First-principles data

Compound	System	Theory	Remark	Result
otherwise H-covered Si(001)-2×1	reaction GeH4(g) → GeH3* + H* (dissociative adsorption) at the two atoms of one dimer (bare Si and bare Si), 2.36 nm² cell	HSE06-D3(BJ)//r²SCAN+rVV10	r2SCAN+rVV10 missed its lab check on barriers	activation barrier (from the adsorbed state) 0.30 eV; transition-state energy (relative to the separated reactants) -0.14 eV; reverse barrier 2.45 eV; overall barrier (largest rise from any state to a later one) 0.30 eV
methyl-terminated amorphous SiO2 with residual OH (2.8 Si-CH3 and 1.4 OH per nm²), a model of SiOCH	reaction C2H3O2* + H2 → AcOH + H* at a full inhibitor layer of acetic acid (bound by AcOH + OH* → C2H3O2* + H2O; 0.7 per nm²), slab cell with a surface area of 1.45 nm²	HSE06-D3(BJ)//r²SCAN+rVV10	r2SCAN+rVV10 missed its lab check on layers' densities and losses; one patch of a glass that a learned potential made; the slab may have a lower form	activation barrier (from the adsorbed state) 1.46 eV; transition-state energy (relative to the separated reactants) 1.37 eV; reaction energy (from the separated reactants to the adsorbed products) 0.48 eV; reaction energy (from the separated reactants to the separated products) 0.93 eV; desorption energy of the gaseous product 0.45 eV